We ran PBEsol on Sr2HfTiO6 (space group Pmm2, no. 25) (+1% uniaxial strain along [010]) and found that its average volume per atom is 13.0 Å^3/atom. When SnGeSeS3 (space group P1, no. 1) (-0.5% uniaxial strain along [001]) is calculated with PBEsol, the calculated VBM–CBM gap is 1.71 eV. We ran GLLB-SC on MgHgZnTe3 (space group C222_1, no. 20) and found that its mh* (harmonic average over directions) is 0.389 m0. We ran PBE on NaBiO2 (space group R-3m, no. 166) (remark: without LO-TO splitting) and found that its highest phonon wavenumber at q = 0 (without LO–TO splitting) is 394 cm-1.